Calculated properties

aqueous [CoF2(H2O)4], octahedral, quartet
functional: B3LYP-D4/C-PCM with 12 explicit outer waters
⟨d(Co–F)⟩: 2.060 angstrom
average Co–OH₂ bond length: 2.159 angstrom
no. of H-bonds donated to outer H₂O: 8
no. of H-bonds accepted from outer H₂O: 9

aqueous [CoF4(OH)(H2O)]²⁻, octahedral, singlet
functional: B3LYP-D4/C-PCM with 12 explicit outer waters
⟨d(Co–F)⟩: 1.878 angstrom
mean bond length ⟨Co–OH⟩: 1.865 angstrom
average Co–OH₂ bond length: 1.979 angstrom
no. of H-bonds donated to outer H₂O: 2
no. of H-bonds accepted from outer H₂O: 10